Calculated properties

When tetragonal CaTiPt2 (P4/mmm) is calculated with r²SCAN, the width of hyperbolic range is 0.16 eV and the mean interband ε2 from 800 to 2500 nm is 33.
We ran r²SCAN on Ca2RuO4 (I4/mmm) and found that its width of hyperbolic range is 0.89 eV and its mean interband ε2 from 800 to 2500 nm is 0.27.
When Sc2Ni2Sn (P4/mbm) is calculated with r²SCAN, the width of hyperbolic range is 0.00 eV and the mean interband ε2 from 800 to 2500 nm is 37.
We ran r²SCAN on orthorhombic ZrSn3 (Cmcm) and found that its width of hyperbolic range is 0.00 eV and its mean interband ε2 from 800 to 2500 nm is 49.
We ran r²SCAN+rVV10 on orthorhombic CaInGaBi (Pmmm) and found that its width of hyperbolic range is 0.00 eV and its mean interband ε2 from 800 to 2500 nm is 53.
We ran r²SCAN on orthorhombic La6In5Bi (Immm) and found that its width of hyperbolic range is 0.00 eV and its mean interband ε2 from 800 to 2500 nm is 32.
We ran r²SCAN on tetragonal NbMo8 (I4/mmm) and found that its width of hyperbolic range is 0.00 eV and its mean interband ε2 from 800 to 2500 nm is 28.
When tetragonal Ba2In3Ga4Sn (P-4m2) is calculated with r²SCAN, the width of hyperbolic range is 0.00 eV and the mean interband ε2 from 800 to 2500 nm is 31.
When orthorhombic Y5Zr3 (Cmmm) is calculated with r²SCAN, the width of hyperbolic range is 0.00 eV and the mean interband ε2 from 800 to 2500 nm is 43.
We ran r²SCAN on rhombohedral SrMg4AgZn2 (R-3m) and found that its width of hyperbolic range is 0.00 eV and its mean interband ε2 from 800 to 2500 nm is 44.
When orthorhombic SrIn4Ga (Cmcm) is calculated with r²SCAN, the width of hyperbolic range is 0.00 eV and the mean interband ε2 from 800 to 2500 nm is 71.
When Hf6RhSb2 (P-62m) is calculated with r²SCAN, the width of hyperbolic range is 0.00 eV and the mean interband ε2 from 800 to 2500 nm is 30.
We ran r²SCAN on orthorhombic Ni2SnGe (Pbcm) and found that its width of hyperbolic range is 0.11 eV and its mean interband ε2 from 800 to 2500 nm is 28.
We ran r²SCAN on monoclinic Ba3Mg4Ag2 (C2/m) and found that its width of hyperbolic range is 0.00 eV and its mean interband ε2 from 800 to 2500 nm is 32.
When orthorhombic Sr2Au2Sn (Immm) is calculated with r²SCAN, the width of hyperbolic range is 0.00 eV and the mean interband ε2 from 800 to 2500 nm is 31.
We ran r²SCAN on LaRh5 (Imma) and found that its width of hyperbolic range is 0.00 eV and its mean interband ε2 from 800 to 2500 nm is 67.
When YNi2Zn (P63/mmc) is calculated with r²SCAN, the width of hyperbolic range is 0.00 eV and the mean interband ε2 from 800 to 2500 nm is 35.
We ran r²SCAN on orthorhombic Y2NiSi (Amm2) and found that its width of hyperbolic range is 0.00 eV and its mean interband ε2 from 800 to 2500 nm is 36.
When rhombohedral La8P3Te4Se (R-3m) is calculated with r²SCAN+rVV10, the width of hyperbolic range is 0.16 eV and the mean interband ε2 from 800 to 2500 nm is 11.
We ran r²SCAN on MoPd3 (R-3m) and found that its width of hyperbolic range is 0.00 eV and its mean interband ε2 from 800 to 2500 nm is 55.
We ran r²SCAN on Mg3PdCu2 (P-3m1) and found that its width of hyperbolic range is 0.00 eV and its mean interband ε2 from 800 to 2500 nm is 16.
When tetragonal Ca2Pd5Bi (I4mm) is calculated with r²SCAN, the width of hyperbolic range is 0.00 eV and the mean interband ε2 from 800 to 2500 nm is 39.
When monoclinic Nb2WMo6 (C2/m) is calculated with r²SCAN, the width of hyperbolic range is 0.00 eV and the mean interband ε2 from 800 to 2500 nm is 31.
We ran r²SCAN on tetragonal LaY2Au3 (P4/mmm) and found that its width of hyperbolic range is 0.00 eV and its mean interband ε2 from 800 to 2500 nm is 33.
When orthorhombic Zr5Si2Te2 (Cmce) is calculated with r²SCAN, the width of hyperbolic range is 0.00 eV and the mean interband ε2 from 800 to 2500 nm is 42.
When SrPt2SnGe (P4/nmm) is calculated with r²SCAN, the width of hyperbolic range is 0.00 eV and the mean interband ε2 from 800 to 2500 nm is 32.
We ran r²SCAN on LaAu3Zn9 (C2/m) and found that its width of hyperbolic range is 0.00 eV and its mean interband ε2 from 800 to 2500 nm is 60.
When hexagonal Ti2BiN (P6_3/mmc) is calculated with r²SCAN, the width of hyperbolic range is 0.00 eV and the mean interband ε2 from 800 to 2500 nm is 39.
We ran r²SCAN on orthorhombic Sr4AuGa3 (Pmm2) and found that its width of hyperbolic range is 0.00 eV and its mean interband ε2 from 800 to 2500 nm is 25.
When orthorhombic Sr2PdGa5 (Cmcm) is calculated with r²SCAN, the width of hyperbolic range is 0.00 eV and the mean interband ε2 from 800 to 2500 nm is 48.
We ran r²SCAN on tetragonal Zr2TaPt (P4/mmm) and found that its width of hyperbolic range is 0.00 eV and its mean interband ε2 from 800 to 2500 nm is 43.
When hexagonal Ta2V3Si (P6_3/mmc) is calculated with r²SCAN, the width of hyperbolic range is 0.00 eV and the mean interband ε2 from 800 to 2500 nm is 45.